Task: estimate the SevenNet-0+D3(BJ) (machine-learned potential) result for Zn6SeTe5 (space group C2).
Answer: wavenumber of the lowest-lying optical phonon at the Brillouin zone centre (negative if imaginary) 45.37 cm-1

In experiments on Ti2O3 (R-3c), the formation enthalpy is -1536 kJ/mol (298 K).
Task: estimate the GGA-PBEsol result for Th2S3-type Ti2O3 (space group #62).
Answer: formation enthalpy -3.05 eV atom⁻¹

Q: What does r²SCAN give for a Li dopant on a Cd site (LiCd) in ordered Cd0.125Zn0.875S (space group #156) (sublattice concentration 1/4) (remark: doubtful: the moment doesn't fit the electron count, so bands are partly filled on this k-mesh)?
A: The calculated widest gap in the density of states around EF is 2.400 eV and the calculated gap between the highest occupied and lowest unoccupied levels is 0.000 eV.

Q: What does DFT-LDA give for the (001) surface of wolframite-type ScTaO4 (space group P2/c) (10.3 Å film)?
A: The ionization potential is 7.06 eV.

Task: estimate the MACE-MPA-0 (machine-learned potential) result for a P dopant on an O site (PO) (2-fold site) in Nb2 O6 Pb1 Sr1 (space group #65) (sublattice concentration 1/18).
Answer: ΔE_sub 3.60 eV

Task: estimate the MACE-MPA-0 (machine-learned potential) result for ordered TaAs0.5P0.5 (space group #44).
Answer: wavenumber of the lowest-lying optical phonon at the Brillouin zone centre (negative if imaginary) 103.2 cm-1

Task: estimate the PW91 result for a (110) slab of Nb3 W1 (space group #225) (film 6.9 angstroms in thickness) (remark: doubtful: it includes the strain energy of another functional's geometry).
Answer: surface formation energy 2.37 J/m^2

Task: estimate the GGA-PBE result for a (001) slab of rocksalt YN (film 4.9 angstroms in thickness).
Answer: ionization potential 2.92 eV